Calculated properties

## Hf₂NiSi₂ (space group P4/mbm, #127)
GGA-PBEsol results
formation energy per atom: -0.83 eV/atom

## Ta₅Te₂ (space group I4/mmm, #139), freestanding sheet, 1-layer
rMS-RPBEl results
remark: doubtful: it includes the strain energy of another functional's geometry
formation energy per atom: -0.19 eV/atom

## BaHfSe₃ (space group Cmcm, #63)
BEEF-vdW results
remark: doubtful: it includes the strain energy of another functional's geometry
formation energy per atom: -1.59 eV/atom

## ZnSnPAs (space group I2₁2₁2₁, #24)
PET-OMAD-S (machine-learned potential) results
formation energy per atom: -0.16 eV/atom

## MgZn2S2Se (space group Imm2)
GGA-PBEsol results
formation energy per atom: -0.94 eV/atom

## Mg2Al3GaTe8 (space group C2)
revTPSS results
remark: doubtful: it includes the strain energy of another functional's geometry
formation energy per atom: -0.54 eV/atom

## Ag₂HgGeS₃Te (space group Cm, #8)
WC results
remark: doubtful: it includes the strain energy of another functional's geometry
formation energy per atom: -0.15 eV/atom

## stannite-type CuZn₂InS₄
r2SCAN meta-GGA results
formation energy per atom: -0.82 eV/atom

## Sc₂Ga₃AlN₆ (space group C2/m, #12)
GGA-PBEsol results
formation energy per atom: -0.96 eV/atom

## Mg₃ZnGa₂P₂N₈ (space group P1, #1)
GGA-PBEsol results
formation energy per atom: -0.80 eV/atom

## Ti6Mo3WRh2 (space group I4mm)
SG4 results
formation energy per atom: -0.33 eV/atom

## Mo₂ReS₄Se₂ (space group Cm, #8)
PET-MAD-S 1.6 (machine-learned potential) results
remark: doubtful: it includes the strain energy of another functional's geometry
formation energy per atom: -0.73 eV/atom

## VPtB (space group Cmcm, #63)
SOGGA results
remark: doubtful: it includes the strain energy of another functional's geometry
formation energy per atom: -0.68 eV/atom

## Cd₆S₅Te (space group C2, #5)
r2SCAN meta-GGA results
formation energy per atom: -0.77 eV/atom

## MoWGa₄Sb₂O₁₆ (space group Immm, #71)
N12 results
remark: doubtful: it includes the strain energy of another functional's geometry
formation energy per atom: -1.78 eV/atom

## Lu2PdPtSi2 (space group Pc)
PET-MAD-S 1.6 (machine-learned potential) results
formation energy per atom: -1.06 eV/atom

## Y₂ScAu (space group Imm2, #44)
OFR2 results
remark: doubtful: it includes the strain energy of another functional's geometry
formation energy per atom: -0.43 eV/atom

## CaNiCu₄ (space group P6̄m2, #187)
GGA-PBEsol results
formation energy per atom: -0.12 eV/atom

## V₄Ru₄Ir₅ (space group I4/m, #87)
PET-MAD-S 1.6 (machine-learned potential) results
formation energy per atom: -0.37 eV/atom

## FeNiTi2O6 (space group R3)
r2SCAN+rVV10 results
remark: doubtful: it includes the strain energy of another functional's geometry
formation energy per atom: -2.58 eV/atom

## IrNi₃B₂ (space group C2/m, #12)
SevenNet-l3i5 (machine-learned potential) results
remark: doubtful: it relaxed to a cell whose proportions differ from the given one's by over 8%
formation energy per atom: -0.24 eV/atom

## tetragonal thallium monosulfide (space group I4/mcm, #140)
BLYP results
remark: doubtful: it includes the strain energy of another functional's geometry
formation energy per atom: -0.17 eV/atom
measured: formation enthalpy = -52.72 kJ/mol, or -0.2732 eV/atom (298 K)

## PtOF₂ (space group Pca2₁, #29)
rVV10 results
formation energy per atom: -1.06 eV/atom

## BiMoN₃ (space group C2/c, #15)
WC results
remark: doubtful: it includes the strain energy of another functional's geometry
formation energy per atom: 0.07 eV/atom